Computed values

According to r2SCAN+rVV10, AgS₂Cl₆ (space group P1̄) has a theoretical density of 2.83 g/cm³, a decomposition energy ΔEd (compound minus competing phases) of 24 meV/atom and a cohesive energy Ec of 2.29 eV per atom.